First-principles data

We ran PBEsol on orthorhombic Pca2₁ ZrO2 ((111) film, biaxial strain ε = +1%, uniform switching, spacer layer becoming polar and polar layer becoming spacer) (remark: not checked against measurements) and found that its switching barrier is 38.0 meV per formula unit and its spontaneous polarization (half the charge switched along c) is 51.9 μC/cm².

When polar orthorhombic (Pca21) ZrO2 with Bi on 6.25% of the cation sites and compensating vacancies on 1.56% of the O sites (stress-free, one quasi-random Zr30Bi2O63 cell, uniform polarization reversal through the tetragonal structure) is calculated with r2SCAN (remark: not checked against measurements), the switching barrier is 50.9 meV per formula unit, the energy of the reversed state relative to the start, with the dopants left in place is 40.7 meV per formula unit and the spontaneous polarization (half the charge switched along c) is 44.8 μC/cm².

We ran LDA on cation-deficient wurtzite Al0.75Sc0.25N with 6.25% of cation sites vacant to compensate Ge on 18.8% of cation sites (zero stress, single Al24Sc12Ge9N48 SQS, lowest-energy unconstrained switching path found, 48 f.u. reversed) (remark: not checked against measurements) and found that its switching barrier is 51.7 meV per formula unit.

When Ca-doped polar orthorhombic Hf0.5Zr0.5O2 (Pca2₁) with Ca on 3.12% of cation sites and charge-compensating vacancies on 1.56% of O sites ((111)-oriented film at +2% epitaxial strain, biaxial, one Zr16Hf15CaO63 special quasirandom structure, uniform switching through the Pbcm phase, oxygen ions passing through the cation planes) is calculated with HSE06 on r²SCAN+rVV10 geometries (remark: not checked against measurements), the switching barrier is 181.2 meV per formula unit.

When La-doped wurtzite GaN with La on 16.7% of cation sites ((0001) film with εxx = εyy = +3% in the film plane, one Ga40La8N48 SQS supercell, all dipoles reversed together via the layered hexagonal structure) is calculated with PBEsol (remark: not checked against measurements), the switching barrier is 335.8 meV per formula unit, the energy of the reversed state relative to the start, with the dopants left in place is 4.4 meV per formula unit and the spontaneous polarization (half the charge switched along c) is 107.9 μC/cm².

We ran HSE06 on r²SCAN+rVV10 geometries on Mg-doped polar orthorhombic Hf0.5Zr0.5O2 (Pca2₁) with Mg on 3.12% of cation sites and charge-compensating vacancies on 1.56% of O sites ((111) film under -2% biaxial strain, one quasirandom Zr16Hf15MgO63 supercell, lowest of the unconstrained polarization-reversal paths found, 32 f.u. reversed) (remark: not checked against measurements) and found that its switching barrier is 29.4 meV per formula unit.

We ran r²SCAN+rVV10 on ferroelectric orthorhombic (Pca2_1) HfO2 with 1.56% uncompensated oxygen vacancies (per O site) (zero stress, Hf32O63 supercell, lowest-energy unconstrained polarization switching path found for 32 formula units) (remark: not checked against measurements; a path that begins at a vacancy wasn't tried) and found that its switching barrier is 61.2 meV per formula unit.

We ran LDA on HfO2 in the polar orthorhombic Pca2_1 structure with W replacing 12.5% of the cations and 6.25% of the cation sites left empty for charge compensation (stress-free, one SQS (Hf26W4O64), homogeneous switching, polar layers become spacers and spacers become polar) (remark: not checked against measurements) and found that its switching barrier is 77.8 meV per formula unit, its energy of the reversed state relative to the start, with the dopants left in place is -1.3 meV per formula unit and its spontaneous polarization (half the charge switched along c) is 52.4 μC/cm².

We ran PBEsol on polar orthorhombic (Pca21) HfO2 with Gd on 6.25% of the cation sites and Ta on 6.25% of the cation sites (stress-free, one quasi-random Hf28Gd2Ta2O64 cell, uniform polarization reversal with oxygen crossing the cation planes, through Pbcm) (remark: not checked against measurements) and found that its switching barrier is 158.8 meV per formula unit, its energy of the reversed state relative to the start, with the dopants left in place is 0.3 meV per formula unit and its spontaneous polarization (half the charge switched along c) is 67.6 μC/cm².

When wurtzite-type GaN with magnesium substituted on 8.33% and silicon on 8.33% of the cation sites (no applied stress, one quasirandom Ga40Mg4Si4N48 supercell, single-domain homogeneous reversal by way of the h-BN-type structure) is calculated with PBEsol (remark: not checked against measurements), the switching barrier is 414.3 meV per formula unit, the energy of the reversed state relative to the start, with the dopants left in place is 2.1 meV per formula unit and the spontaneous polarization (half the charge switched along c) is 134.5 μC/cm².

We ran r2SCAN on Ni-doped polar orthorhombic ZrO2 (Pca2₁) with Ni on 6.25% of cation sites and charge-compensating vacancies on 3.12% of O sites (stress-free, one SQS (Zr30Ni2O62), homogeneous switching, polar layers become spacers and spacers become polar) (remark: not checked against measurements) and found that its switching barrier is 27.1 meV per formula unit, its energy of the reversed state relative to the start, with the dopants left in place is 19.0 meV per formula unit and its spontaneous polarization (half the charge switched along c) is 40.8 μC/cm².

We ran LDA on wurtzite-type AlN with calcium substituted on 4.17% and tantalum on 2.08% of the cation sites (zero stress, single Al45Ca2TaN48 SQS, lowest-energy unconstrained switching path found, 48 f.u. reversed) (remark: not checked against measurements) and found that its switching barrier is 88.2 meV per formula unit.